Computed values

r²SCAN+D3(BJ)-ATM gives tetragonal Al<sub>2</sub>Se<sub>5</sub> (I4/m) (+1% biaxial strain in the (001) plane) (remark: without LO-TO splitting) a maximum zone-center phonon frequency (no LO-TO splitting) of 419 1/cm.